Calculated properties

Formula & Space group & Case & Functional & Ionization energy [eV] \\
\hline
ZnSb$_2$O$_6$ & P4$_2$/mnm & (001) surface plane, 18.7 Å thin film & HSE06@PBE & 8.6 \\